DFT results

Interstitial C next to interstitial C in diamond cubic Si [Fd-3m] (charge -1, spin 1/2, about Cs symmetry, nucleus: Si with 2 C at 1.78 to 1.86 Å and 3 Si at 2.32 to 2.48 Å, 1.86 Å from the atom with the most spin, mean of 2 alike) was studied in r2SCAN on HSE06 geometries (remark: the isotropic part lacks core polarization), where its Si-29 contact hyperfine constant equals 26.9 MHz and its anisotropic HF interaction constant b for ²⁹Si (defined by A∥ = a + 2b) equals -0.95 MHz.